{"compound": "BaLaFeO4", "space_group": "I4mm", "system": "neutral Ba-on-La antisite, 35-atom cell", "method": "r²SCAN", "maximum change in position of a host atom [Å]": 0.570}
{"compound": "titanium sesquisulfide", "space_group": "P-31c", "system": "Ti_i^×, 40-atom cell", "method": "r2SCAN-L", "electronic DOS in a window of about ±0.4 eV centered on the Fermi energy [states/eV per atom]": 0.745}
{"compound": "RbCsHCl(11-20) surface", "space_group": "R3m", "system": "6.8 Å film", "method": "HSE12s", "conduction band minimum below the vacuum level [eV]": 0.85}
{"compound": "Au4Pt5", "space_group": "I4/mmm", "system": "Pt_Au^×, 27-atom cell, Pt-rich", "method": "MACE-MPA-0 (machine-learned potential)", "defect formation enthalpy ΔHf [eV]": 0.13}
{"compound": "CoVMn2Mo2", "space_group": "C2/m", "method": "AM05", "electronic DOS in a window of about ±0.4 eV centered on the Fermi energy [states/eV per atom]": 1.241, "mixing enthalpy with respect to R-3m Mo2Mn3Co and R-3m Mo2V3Co [meV atom⁻¹]": -34.12}
{"compound": "GaV2Ta2Ge", "space_group": "C2/m", "method": "r²SCAN", "V/N [A^3/atom]": 15.0}
{"compound": "Mg3BePo4", "space_group": "P-43m", "method": "PET-MAD-S 1.6 (machine-learned potential)", "heat of formation [eV per atom]": -0.58}
{"compound": "SnLaMg2Ge", "system": "(100) slab, about 9 Å thick, with Cd for the outermost Mg", "method": "GGA-PBEsol", "calculated energy gap [eV]": 0.00}
{"compound": "BaZnGe", "space_group": "Cmcm", "method": "rev-vdW-DF2", "electronic DOS in a window of about ±0.4 eV centered on the Fermi energy [states/eV per atom]": 0.421}
{"compound": "Sn3TiS6Te2", "space_group": "P3m1", "system": "Te_i^×, 36-atom cell, from the pure elements", "method": "r2SCAN+D3(BJ)", "remark": "doubtful: the cells may differ in a second way, such as a distortion that only some of them made, so their differences needn't come from the stated change", "defect formation enthalpy ΔHf [eV]": 1.89}
{"compound": "ZrS", "space_group": "P4/nmm", "system": "(100) surface, 12.5 Å film", "method": "HSE06", "WF [eV]": 3.18}
{"compound": "MnFe2Ni", "space_group": "P3m1", "method": "vdW-DF-cx", "remark": "doubtful: it includes the strain energy of another functional's geometry", "heat of formation [eV per atom]": 0.27}